crystal	space group	case	theory	remark	result
Ti$_3$Pd$_5$	P4/mmm, no. 123	point defect Cd$_{Ti}$ (next to 9 Pd and 5 Ti), 8.33% Cd	HSE	-	near-Fermi-level density of states (DOS, window half-width ≈ 0.4 eV) 0.444 states/eV per atom
TaRu$_3$Si$_2$	P4/mmm, no. 123	(110) surface plane, 8.2 Å film	GGA-PBEsol	-	workfunction 4.82 eV
LaY2In	I-4m2	(100) surface, 4.8 Å film	HSE	-	workfunction 2.66 eV
Mn$_2$ZrWO$_8$	Cmmm, no. 65	(010) surface plane, 3.5 Å film	GGA-PBEsol	not the ground state	surface energy per unit area 0.46 J/m^2
α-TcCl$_3$	-	-	optB86b-vdW	-	computed maximum bandgap in the neighbourhood of the Fermi energy 0.739 eV; computed energy separation between the highest filled and lowest empty states 0.739 eV
CsBC$_4$N$_4$	C2/c, no. 15	neutral point defect Va$_{C}$, 40-atom cell	GGA-PBEsol	-	M$_{tot}$ per cell 2 Bohr magnetons; maximum spin magnetic moment on a single atom 1.136 Bohr magnetons
MgHg2Zn2Te5	R3m	(11-20) surface, 8.9 Å film	rev-vdW-DF2+U	doubtful: it includes the strain energy of another functional's geometry	surface energy per unit area 0.30 J/m^2
Ba$_3$Au$_4$Al$_4$	I-42m, no. 121	-	r²SCAN	-	lattice parameter along the a axis 8.208 Å; c 8.208 Å